- α-cristobalite SiO2(101) with 4.9 single silanols per nm², band of the rock of CH3 bonded to N (the 4th highest in wavenumber of 5 such; 4 modes per cell) at the reacting site after the step O-H* + SiMe2(NMe2)2 → O-SiMe(NMe2)2* + CH4, 1.6 nm² cell: r²SCAN+rVV10 (remark: not checked against measurements; the product may have lower forms) surface-normal component of the infrared intensity per cell 72 km/mol
- bare (-111) surface of monoclinic HfO2, band of the symmetric N-C stretch of CH3 bonded to N (mixed with the rock of CH3 bonded to N; one mode per cell) at the reacting site after the step SiMe3(NMe2) → SiMe3* + NMe2*, simulation cell of 1.3 nm²: rev-vdW-DF2 (remark: not checked against measurements; the product may have lower forms) surface-normal component of the infrared intensity per cell 45 km/mol
- tetragonal (P42/nmc) Hf0.5Zr0.5O2 with Y on 6.25% of the cation sites, compensating vacancies on 1.56% of the O sites and uncompensated vacancies on 1.56% of the O sites, stress-free, one quasi-random Hf15Zr15Y2O62 cell: r²SCAN+rVV10 cell volume normalised by the number of cation sites 33.33 Å³
- AlN (wurtzite), Y content 16.7% of cation sites, (0001) growth plane, +2% biaxial strain, disorder represented by a single quasi-random Al40Y8N48 supercell: r²SCAN (remark: not checked against measurements) c-axis longitudinal acoustic velocity with piezoelectric stiffening 9.08 km s⁻¹
- interstitial C near the interface of SiO2 on the polar faces of 4H-SiC, 0.9 Å into the amorphous SiO2 from interface 1, the Si face, (0001), of 4H-SiC against SiO2, bonded to 1 C + 1 O + 1 Si at charge +2, bonded to 1 C + 2 Si at charge -2: HSE06 (remark: one site in one model; the defect moves or rebonds away from this site) total spin magnetisation in charge state +2 0.00 μB, nearest-neighbor distance of the C atom, to C, charge state +2 1.349 Å, q_IAO(C), charge state +2 -0.05 e
- low-density amorphous InGaZnO4 (4.75 g/cm³), O atom (bonded to 1 In, 1 Ga and 1 Zn; 3.28 Å from the defect) at interstitial H (charge -1; as H on metal; nearest metals In at 1.7 Å, In at 3.0 Å, Ga at 3.2 Å, In at 3.3 Å and Zn at 3.6 Å): r²SCAN (remark: such values missed their lab check; a learned potential made the glass; usually not the lowest form at this charge) ¹⁷O C_Q 5.45 MHz, asymmetry parameter of the nuclear quadrupole interaction 0.17
- near-interfacial V_O defect with one N atom added, a-Al2O3 on a-InGaZn4O7, within non-crystalline InGaZn4O7, 0.2 Å from interface no. 2: r²SCAN (remark: one site in one model; not checked against measurements) binding energy Eb referenced to an isolated N atom, positive for a bound state, with the defect charge unchanged at +1 2.92 eV, binding energy Eb referenced to an isolated N atom, positive for a bound state, with the defect charge unchanged at 0 4.39 eV
- gaseous Ge(OH)(hfac), name: (hexafluoroacetylacetonato)(hydroxo)germanium: B2GP-PLYP-D3(BJ)//ωB97X-D3(BJ) (remark: not checked against measurements) VIE 9.97 eV, adiabatic ionization energy 9.08 eV, vertical electron affinity 1.38 eV, adiabatic electron affinity 2.10 eV, vertical detachment energy (VDE) of the anion 2.68 eV